crystal; symmetry; system; theory; ionization potential (IP) [eV]
rhombohedral ZnHfN2(11-20) slab; R-3m, No. 166; 8.3 Å film; DFT-PBEsol; 4.24